We ran DFT (PBEsol) on Ni₃La₇ (P6₃mc) (strained +4.5% in shear between [112̄0] and [0001]) and found that its mean distance to the nearest neighbour is 2.796 Å, its shortest distance from La to its first shell of neighbours is 2.747 Å and its longest distance from La to its first shell of neighbours is 3.111 Å.
We ran DFT (PBEsol) on cubic strontium titanate (+2% axial strain along [110] at fixed cross-section) and found that its mean distance to the nearest neighbour is 2.115 Å, its shortest distance from O to its first shell of neighbours is 1.946 Å and its longest distance from O to its first shell of neighbours is 1.965 Å.
We ran r2SCAN meta-GGA on ZnGeTe₂ (P4/mmm) (at the lattice parameters of ZnCdTe₂) and found that its mean distance to the nearest neighbour is 2.964 Å and its mean distance from the Ge site to its 6 nearest neighbours is 2.966 Å.
We ran r2SCAN meta-GGA on alpha-tungsten monoboride ((001) plane strained biaxially by +1.6%, remaining dimensions unchanged) and found that its mean distance to the nearest neighbour is 2.132 Å, its shortest distance from W to its first shell of neighbours is 2.353 Å and its longest distance from W to its first shell of neighbours is 2.483 Å.
We ran PBE+D3(BJ) on TeSe₅ (C2) ((001) plane strained biaxially by +2.4%, remaining dimensions unchanged) and found that its mean distance to the nearest neighbour is 2.479 Å, its shortest distance from Te to its first shell of neighbours is 2.613 Å and its longest distance from Te to its first shell of neighbours is 2.631 Å.
We ran r2SCAN+rVV10 on HfPdSe4 (P2/m) (on the lattice of HfPdTe4) and found that its mean distance to the nearest neighbour is 2.622 Å and its mean distance from the Se site to its 3 nearest neighbours is 2.667 Å.
When ScLaTe₃ (P3m1) (at the lattice parameters of LaAlTe₃) is calculated with PBE+D3(BJ), the mean distance to the nearest neighbour is 2.855 Å and the mean distance from the Sc site to its 4 nearest neighbours is 2.762 Å.
We ran DFT (PBEsol) on ZnSe (zinc selenide) (P6₃mc) (at the lattice parameters of ZnS) and found that its mean distance to the nearest neighbour is 2.321 Å and its mean distance from the Se site to its 4 nearest neighbours is 2.322 Å.
When ScSb₅O₁₂ (R3̄m) (at the lattice parameters of LaSb₅O₁₂) is calculated with DFT (PBEsol), the mean distance to the nearest neighbour is 2.037 Å and the mean distance from the Sc site to its 12 nearest neighbours is 2.637 Å.
When Si3Ge3N8 (Pm) (+3% shear strain between [100] and [010]) is calculated with DFT (PBE), the mean distance to the nearest neighbour is 1.771 Å, the shortest distance from Ge to its first shell of neighbours is 1.823 Å and the longest distance from Ge to its first shell of neighbours is 1.870 Å.
When ZnSiO3 (R32) (+2% biaxial strain in the (0001) plane, other dimensions held) is calculated with DFT (PBE), the mean distance to the nearest neighbour is 1.873 Å, the shortest distance from Si to its first shell of neighbours is 1.821 Å and the longest distance from Si to its first shell of neighbours is 1.879 Å.
When SnNi₂Nb₈Si (P422) ((110) plane strained biaxially by +2.25%, remaining dimensions unchanged) is calculated with DFT (PBEsol), the mean distance to the nearest neighbour is 2.586 Å, the shortest distance from Sn to its first shell of neighbours is 2.582 Å and the longest distance from Sn to its first shell of neighbours is 2.858 Å.
When GaAgSeTe (P3m1) (at the lattice parameters of InGaSeTe) is calculated with PBE+D3(BJ), the mean distance to the nearest neighbour is 2.561 Å and the mean distance from the Ag site to its 4 nearest neighbours is 2.559 Å.
When a sheet of HfZrBi2Br2 is calculated with DFT (PBE), the mean distance to the nearest neighbour is 2.845 Å, the height between the outermost atoms is 4.289 Å, the lattice constant a is 3.390 Å, the lattice constant b is 6.957 Å and the mean distance from the Bi site to its 3 nearest neighbours is 3.039 Å.
When W3MoSe6Te2 (Pm) (-2.4% biaxial strain in the (001) plane, other dimensions held) is calculated with PBE+D3(BJ), the mean distance to the nearest neighbour is 2.550 Å, the shortest distance from Se to its first shell of neighbours is 2.515 Å and the longest distance from Se to its first shell of neighbours is 2.531 Å.
We ran DFT (PBEsol) on Zn2InAl3O8 (R-3m) (+3.6% shear strain between [1-100] and [0001]) and found that its mean distance to the nearest neighbour is 1.942 Å, its shortest distance from O to its first shell of neighbours is 1.912 Å and its longest distance from O to its first shell of neighbours is 2.144 Å.